DFT results

[PBEsol ΔSCF on r2SCAN+rVV10 geometries] clean Co(0001) surface, surface Co atom (bonded to 9 Co, and to W of the adsorbate; 0.1 Å below the adsorbate-free surface's top heavy atom) beside the adsorbed product of the step WCl5 → WCl4* + Cl*, θ = 1.19 nm⁻² (remark: its lab check passed, but had no case like this; the program warned about the relaxation's electronic state; its calibration, in a metal, may not carry over; the product may have lower forms; about the mean of a spin-split line): Co 2p3/2 core-level binding energy (CLBE, Fermi-level reference, aligned to one measured peak) = 778.65 eV
[RPBE ΔSCF on r2SCAN+rVV10 geometries] clean Si-Co-Si trilayer-terminated CoSi2(111), surface Co atom (bonded to 7 Si, and to I of the adsorbate; 0.5 Å below the adsorbate-free surface's top heavy atom) beside reacted HfI4 (split into HfI3 (on Co and Si) and I (on Co and Si)), θ = 0.91 nm⁻² (remark: its lab check passed, but had no case like this; its calibration, in a metal, may not carry over; other products may be lower): Co 2p3/2 core-level binding energy (CLBE, Fermi-level reference, aligned to one measured peak) = 778.37 eV